Calculated properties

compound  symmetry  system  theory  result  observed
cubic Ti4ON3  Pm-3m  -  r²SCAN  density 5.44 g/cm³; energy above competing phases 59 meV/atom; cohesive energy 6.59 eV/atom; states at Fermi level 0.47 per eV per atom  -
cubic NiGeSe  P2_13  -  r²SCAN  density 7.15 g/cm³; cohesive energy 3.98 eV/atom; states at Fermi level 0.115 per eV per atom  -
trigonal LiMgHfH5  P3m1  -  r²SCAN  density 4.79 g/cm³; energy above competing phases 41 meV/atom; cohesive energy 3.05 eV/atom; states at Fermi level 0.08 per eV per atom  -
rhombohedral PbZnTi2O6  R3  -  r²SCAN  density 6.72 g/cm³; cohesive energy 5.57 eV/atom  -
monoclinic TlZnMoO4(OH)  P2_1/c  -  r²SCAN+rVV10  density 5.36 g/cm³; energy above competing phases 68 meV/atom; cohesive energy 4.59 eV/atom  -
orthorhombic Nb4SiTe4  Pbam  -  r²SCAN  density 5.99 g/cm³; energy above competing phases -122 meV/atom; cohesive energy 5.11 eV/atom; states at Fermi level 0.13 per eV per atom  -
tetragonal La2PtH4  I4/mmm  -  r²SCAN  density 8.01 g/cm³; energy above competing phases 44 meV/atom; cohesive energy 4.03 eV/atom; states at Fermi level 0.47 per eV per atom  -
BaMgSi  P4/nmm  -  r²SCAN  density 3.70 g/cm³; energy above competing phases -98 meV/atom; cohesive energy 3.28 eV/atom; states at Fermi level 0.08 per eV per atom  density = 3.76 g/cm³ (anti-PbFCl type, from cell volume, X-ray)
orthorhombic Hg(NH2)Cl  Pmma  -  vdW-DF3-opt2  density 5.55 g/cm³; energy above competing phases 130 meV/atom  Hg(NH2)Cl (Pmm2): density = 5.7 g/cm³ (powder, direct density measurement)
rhombohedral GeAs2Te4  R-3m  -  r²SCAN  density 6.07 g/cm³; energy above competing phases 47 meV/atom; cohesive energy 2.65 eV/atom  density = 6.26 g/cm³ (trigonal, X-ray density)
orthorhombic V2O5  Cmm2  -  r²SCAN  density 3.45 g/cm³; energy above competing phases 35 meV/atom; cohesive energy 5.80 eV/atom  V2O5 (Pmmn): cohesive energy = 5.68 eV per atom (atomization enthalpy at 298 K, from measured heats, thermochemical cycle); V2O5 (orthorhombic, Pmmn): density = 3.35 g/cm³ (theoretical density)
monoclinic Li3Br3(ClO2)2  P2  -  r²SCAN+rVV10  density 2.55 g/cm³; energy above competing phases 232 meV/atom; cohesive energy 2.73 eV/atom  -
tetragonal NaInCl2  P4/mmm  -  r²SCAN+rVV10  density 3.12 g/cm³; energy above competing phases 123 meV/atom; cohesive energy 3.06 eV/atom  -
AgInSn2S4  C2/m  -  r²SCAN+rVV10  density 5.36 g/cm³; energy above competing phases 64 meV/atom; cohesive energy 3.62 eV/atom  -
monoclinic KSbP2Se6  P2_1  -  r²SCAN+rVV10  density 4.21 g/cm³; energy above competing phases -26 meV/atom; cohesive energy 3.15 eV/atom  -
monoclinic Na2TlLuO4  P2/c  -  r²SCAN  density 7.78 g/cm³; energy above competing phases 26 meV/atom; cohesive energy 4.60 eV/atom  -
NaZr3N4  Pm-3m  -  r²SCAN  density 6.17 g/cm³; energy above competing phases 112 meV/atom; cohesive energy 6.24 eV/atom; states at Fermi level 0.13 per eV per atom  -
cubic PtBe  P2_13  -  r²SCAN  density 14.34 g/cm³; energy above competing phases 111 meV/atom; cohesive energy 5.39 eV/atom; states at Fermi level 0.28 per eV per atom  -
ZrCl3  P63/mcm  -  rev-vdW-DF2  density 3.11 g/cm³; energy above competing phases 11 meV/atom; states at Fermi level 0.36 per eV per atom  ZrCl3 (hexagonal): density = 3 g/cm³
orthorhombic Sb2OF4  Imm2  -  r²SCAN+D3  density 3.93 g/cm³; energy above competing phases 83 meV/atom  -
tetragonal LiMoCrAl5  P4/mmm  non-spin-polarized  r²SCAN  density 4.27 g/cm³; cohesive energy 3.74 eV/atom; states at Fermi level 0.101 per eV per atom  -
rhombohedral K2Ca2NF3  R-3m  -  r²SCAN  density 2.84 g/cm³; energy above competing phases 13 meV/atom; cohesive energy 4.25 eV/atom  -
orthorhombic ZrIrGe  Pnma  -  r²SCAN  density 11.75 g/cm³; energy above competing phases -96 meV/atom; cohesive energy 6.53 eV/atom; states at Fermi level 0.58 per eV per atom  -
tetragonal Sc2BC2  I4/mmm  -  r²SCAN  density 3.50 g/cm³; energy above competing phases -21 meV/atom; cohesive energy 6.60 eV/atom; states at Fermi level 0.35 per eV per atom  -